TM run on Ge2Rh2Ti (#139), +1% equibiaxial strain in (001) finished: mean density of states in a window of roughly ±0.2 eV centred on EF = 0.592 states/eV per atom
MS-B86bl run on N3TaW2 (#155) finished: mean density of states in a window of roughly ±0.2 eV centred on EF = 0.453 states/eV per atom
LDA run on FeGaRhZr (#216), at 6 gigapascals finished: mean density of states in a window of roughly ±0.2 eV centred on EF = 0.164 states/eV per atom, avg. Fermi velocity vF = 2.969 10⁵ m/s
r2SCAN run on ScSiTi (#129) finished: mean density of states in a window of roughly ±0.2 eV centred on EF = 0.759 states/eV per atom, Drude ħω_p (rms average over x, y and z) = 2.652 eV, Drude ħω_p (ab-plane component) = 2.985 eV, intraband plasma frequency ωp (E ∥ c) = 1.813 eV, ρ0λ averaged over transport directions = 20.26 10⁻¹⁶ Ω m², ρ0λ within the basal plane = 16.10 10⁻¹⁶ Ω m²
HSE06 run on MgRhZr2 (#99), +0.5% axial strain in the [110] direction finished: mean density of states in a window of roughly ±0.2 eV centred on EF = 0.378 states/eV per atom, avg. Fermi velocity vF = 4.918 10⁵ m/s, strain energy = 0.242 meV atom⁻¹, applied uniaxial stress (σ > 0 for tension) = 0.675 GPa
vdW-DF-cx run on AlMo4NbPt2 (#115) finished: mean density of states in a window of roughly ±0.2 eV centred on EF = 0.830 states/eV per atom
r2SCAN run on MoTa4Ti (#12), +1.5% axial strain in the [100] direction finished: mean density of states in a window of roughly ±0.2 eV centred on EF = 1.246 states/eV per atom, strain energy = 2.122 meV atom⁻¹, applied uniaxial stress (σ > 0 for tension) = 2.547 GPa
HISS run on Al2CuNi (#160) finished: mean density of states in a window of roughly ±0.2 eV centred on EF = 0.239 states/eV per atom
r2SCAN+rVV10 run on Al2TaW (#65) finished: mean density of states in a window of roughly ±0.2 eV centred on EF = 0.566 states/eV per atom, avg. Fermi velocity vF = 5.790 10⁵ m/s
HSE06 run on Au8Mo (#139) finished: mean density of states in a window of roughly ±0.2 eV centred on EF = 0.288 states/eV per atom, spin polarization ratio near the Fermi energy = -6.32 %, max. atomic spin moment ms = 3.128 Bohr magnetons
LDA run on AgGaSnY (#47) finished: mean density of states in a window of roughly ±0.2 eV centred on EF = 0.385 states/eV per atom, avg. Fermi velocity vF = 7.480 10⁵ m/s
PBEsol run on L12 Fe3Pt, -2.4% equibiaxial strain in (110) finished: mean density of states in a window of roughly ±0.2 eV centred on EF = 1.281 states/eV per atom, avg. Fermi velocity vF = 2.905 10⁵ m/s, spin polarization ratio near the Fermi energy = -18.93 %, max. atomic spin moment ms = 2.514 Bohr magnetons, strain energy = 14.43 meV atom⁻¹, mean in-plane stress σ∥ (positive = tensile) = -7.985 GPa [expt.: unstrained Fe3Pt (ordered fcc, Pm-3m): ordered moment = 2.7 μB (for Fe)]
SCAN run on HfRuCuSi2 (I-4m2) finished: mean density of states in a window of roughly ±0.2 eV centred on EF = 0.627 states/eV per atom
LDA run on CGe2Pb2Sn (#119) finished: mean density of states in a window of roughly ±0.2 eV centred on EF = 0.294 states/eV per atom
PBEsol+SOC run on SiW (#129) finished: mean density of states in a window of roughly ±0.2 eV centred on EF = 0.238 states/eV per atom, avg. Fermi velocity vF = 4.542 10⁵ m/s
rVV10 run on AgCl6Cu (#148) finished: mean density of states in a window of roughly ±0.2 eV centred on EF = 0.853 states/eV per atom